pristine Cu(111), ordered monolayer of the alkyne C10H18 (R-C≡CH → RCC* + ½ H2, R = octyl), molecules packed at 5.21 per nm², 2 to a cell | rev-vdW-DF2 | number of gauche defects in the tails 0 per cell | mean count of surface attachment bonds 4.5 per molecule | mean C_ads–Cu_surf bond length 2.18 Å